We ran LDA on Ti3TaCo4Ge4 (space group Pmm2) (remark: doubtful: it includes the strain energy of another functional's geometry) and found that its formation energy per atom is -0.4 eV atom⁻¹.
When Mn3Ge (space group I4/mmm) is calculated with vdW-DF-cx (remark: doubtful: it includes the strain energy of another functional's geometry), the formation energy per atom is -0.1 eV atom⁻¹.
When Cu2GaAlSe4 (space group Ama2) is calculated with PET-OMat-S (machine-learned potential), the formation energy per atom is -0.5 eV atom⁻¹.
When LaVO₄ (space group I4₁/a, tetragonal) is calculated with optPBE-vdW, the formation energy per atom is -3.3 eV atom⁻¹.